At the DFT (PBEsol) level, P1 Rh1 Zr1 (Pnma) shows a formation energy from the elements of -1.40 eV/atom.
According to DFT (PBEsol), Ge3 O8 Ru1 (Immm) has a formation energy from the elements of -1.56 eV/atom.
At the SevenNet-l3i5 (machine-learned potential) level, Na2O (I41/amd) shows a formation energy from the elements of -1.02 eV/atom. In the lab, Na2O (Fm-3m) shows a formation enthalpy of -414.22 kJ/mol (298.15 K).
At the GAM level, B2 O6 Si1 Zn1 (R-3) shows a formation energy from the elements of -1.95 eV/atom.